At the HSE06 on r2SCAN+rVV10 geometries level, a free-standing (011) film of 8 cation layers cut from polar orthorhombic (Pca21) Hf0.5Zr0.5O2 (polar axis c, Hf and Zr in alternate planes, at +1.5% biaxial strain, bare, faces named by its polarization as cut) (remark: not checked against measurements; the film left that phase as it relaxed, and what it became depends on the search) shows a (E_slab − N·E_bulk)/(2A), with E_bulk at the same strain as the slab of 1.254 J m⁻², a total energy referenced to the zero-strain bulk monoclinic phase (space group P21/c) of 461.1 meV per cation and an electron potential energy in vacuum outside the positive polar surface minus that outside the negative one of 0.01 eV. At the r2SCAN+rVV10 level, a free-standing cubic (P-43m) HfO2(111) slab with 2 cation layers (bare) (remark: not checked against measurements; the film left that phase as it relaxed, and what it became depends on the search) shows a surface excess energy per unit area relative to the parent crystal, averaged over both sides of 1.413 J m⁻², an energy measured from that of the bulk P21/c monoclinic structure of 1131.3 meV per cation and a magnitude of the vacuum-level step across the film of 0.00 eV. According to one-shot HSE06 on r2SCAN+rVV10 orbitals and geometries, a free-standing (101) film of 8 cation layers cut from polar orthorhombic (Pca21) ZrO2 (polar axis c, 1×2 cell, with 1 × (F⁻ added on the positive face and O replaced by F on the negative face) per 74 Å² cell) (remark: not checked against measurements; includes the effect of the field from its faces' net charge) has an area-normalized excess energy ΔE/2A (average of both faces, relative to the crystal and free HF and H2O at 0 K) of 1.243 J m⁻², an energy measured from bulk monoclinic (P21/c) and reservoirs of free HF and H2O at 0 K of 422.0 meV per cation and an energy change ΔE on adding charges to the faces of the bare film by uptake of HF and loss of H2O (per pair, negative when favoured) of -4.973 eV.